First-principles data

Crystal; Case; Functional; Remark; (+1/-1) charge transition level above the VBM of Si0.75Ge0.25 [eV]
interstitial H near the interface of HfO2/SiO2 on Si0.75Ge0.25(001) strained to Si; 1.6 Å into the amorphous SiO2 from interface 1, the upper (001) face of Si0.75Ge0.25 against SiO2, bonded to 1 O at charge +1, bonded to 1 Si at charge -1; HISS; "one site in one model; a lower state of another sort isn't counted; its depth differs with its charge; the same calculation in HSE06 missed its lab check"; 0.06